Compound; Symmetry; System; Functional; Remark; Surface energy per unit area [J m-2]
CaCuBi; F-43m; (110) surface, 7.0 Å film; HSE06; doubtful: it includes the strain energy of another functional's geometry; 0.68